Calculated properties

When (Y, V) co-doped monoclinic HfO₂ (P21/c) with 9.38% Y and 9.38% V on the cation sites (fully relaxed, single Hf₂₆Y₃V₃O₆₄ SQS) is calculated with r2SCAN+rVV10 (remark: not checked against measurements), the shortest lattice parameter of the pseudocubic cell is 5.095 angstrom, the length of the middle pseudocubic axis is 5.147 angstrom and the long-axis lattice parameter of the pseudocubic cell is 5.327 angstrom.
When an ordered monolayer of the carboxylic acid C7H5F9O2 (R-COOH → RCOO* + ½ H2, R = 1H,1H,2H,2H-perfluorohexyl) on bare Rh(111) (2.3 molecules per nm², 1 per cell) is calculated with rev-vdW-DF2 (remark: this kind of calculation missed its lab check; such tilts were far too large), the chain tilt angle from the surface normal is 64 °.
When Si(OH)₂F–OSi(OH)₃ + H2O (aqueous Si–O cleavage, SiO₂ cluster model) (+2 explicit H2O, pure H2O, associative) is calculated with LC-ωPBE-D3(BJ)/SMD//B3LYP-D4 (remark: this method missed its lab check; the change with temperature is unreliable), the log10 of the pseudo-first-order Eyring rate constant per bond in s⁻¹ at 80 °C in pure water is 2.4 and the log10 of the pseudo-first-order Eyring rate constant per bond in s⁻¹ at 160 °C in pure water is 2.4.
We ran r2SCAN+rVV10 on a 5-atom Sn cluster on Ru(0001) covered by a full monolayer of H in fcc hollow sites (before reaction with the surface) (remark: this method missed its lab check) and found that its E_upright/heaped − E_flat is 1.57 eV.
We ran r2SCAN+rVV10 on NaCl-type AlN with 8.33% Be and 8.33% Hf substitution on the cation sublattice (fully relaxed, single Al₄₀Be₄Hf₄N₄₈ SQS) and found that its effective coordination of Al atoms is 5.9, its average bond distance of Al to its bonded neighbors is 2.028 angstrom, its effective coordination of Hf atoms is 5.9, its average bond distance of Hf to its bonded neighbors is 2.125 angstrom, its effective coordination of Be atoms is 3.1 and its average bond distance of Be to its bonded neighbors is 1.782 angstrom.
We ran PBEsol on r2SCAN geometries on vacancy-mediated migration of Ag in IrO₂ (iridium(IV) oxide) (#136) (substituting for Ir, as a complex with a vacant Ir site) (remark: not checked against measurements; a structure wasn't relaxed in its final electronic state; activation energies built on it missed their lab check) and found that its activation energy for migration in the [001] direction is 4.58 eV, its upper bound on the 3D migration barrier is 4.73 eV and its highest saddle-point energy for solute jumps, relative to the most stable solute–vacancy pair is 4.58 eV.
We ran harmonic transition-state theory on r2SCAN+rVV10//rev-vdW-DF2 on Al(CH₃)₂Cl* dissociation to Al(CH₃)₂* and Cl* on the Al/Ir-terminated IrAl(110) surface at a preadsorbed PF₃ coverage of 2.9 nm⁻² (surface cell area 1.02 nm²) (remark: the same calculation in rev-vdW-DF2 missed its lab check on clean surfaces' barriers; no saddle was found on the path; may be too fast, as any rise to the separated fragments isn't counted) and found that its log10(reaction probability per collision from the gas) at 300 °C, site blocking by the layer ignored is 0.0.
We ran HSE06 on r2SCAN geometries on an O atom (bonded to 1 In, 1 Ga and 1 Zn; 3.14 Å from the defect) at an O vacancy holding one H (charge -1; as H on metal; the missing O was bonded to 1 In and 2 Zn; nearest metals Zn at 1.8 Å, In at 1.9 Å, Zn at 1.9 Å, In at 3.1 Å and Ga at 3.5 Å) in amorphous multicomponent oxide with In, Ga and Zn cations in a mole ratio of 3:1:2 (remark: such values missed their lab check; a learned potential made the glass; it may ionize in a larger cell; metals trap two of the electrons, and in HSE06 such forms are almost never as stable as charge +1) and found that its ¹⁷O C_Q is 5.41 MHz.
When SiFI/HfSi(210) (Si termination, lattice parameters b < c < a) is calculated with r2SCAN+rVV10//rev-vdW-DF2 (remark: the same calculation in rev-vdW-DF2 missed its lab check), the reaction energy of formation from gaseous HF, SiH₄, HI and H₂ is -3.08 eV.
When the reaction Hf* + 4 F* + 3 Ga(NMe2)3(g) → Hf vacancy + HfF(NMe2)3(g) + 3 GaF(NMe2)2(g) at a top Hf atom (originally bonded to 6 F) on non-crystalline HfF₄ (1.39 nm² surface cell) is calculated with r2SCAN+rVV10 (remark: this method missed its lab check on which materials etch; one site of one small amorphous model), the overall reaction energy per atom removed is 4.24 eV.
When the reaction Ni(dmap)2* → Ni(CH3N(CH3)CH2C(CH3)O)(dmap)* + H* on Ni/Si-terminated NiSi(111) precovered with 7.8 Ni per nm² (1.54 nm² cell, dmap: 1-dimethylamino-2-propoxide) is calculated with r2SCAN+rVV10//rev-vdW-DF2 (remark: the same calculation in rev-vdW-DF2 missed its lab check on clean surfaces' barriers; the barrier may be too high, as the path starts above the reactants' lowest state; the clean surface was searched harder than the layer; it binds differently on the clean surface), the change in transition-state energy from the clean surface, with both energies relative to the gas is 0.64 eV.
We ran LAK on r2SCAN+rVV10 geometries on γ-InSe (R3m) doped with Cd on 3.12% of the In sites (5.3×10²⁰ cm⁻³) (3D bulk layered phase, charge-neutral ordered dopants, site bonded to 3 Se and 1 In, lower half of its layer along z, undoped r2SCAN+rVV10 cell, 3m dopant site, no spin-orbit) (remark: the same calculation in HSE06 missed its lab check; another form is close in energy, and other methods may prefer it) and found that its energy upshift ΔE of the fundamental absorption edge is 0.551 eV, its hole optical effective mass is 0.573 m_0 and its unscreened plasma frequency is 1.13 eV.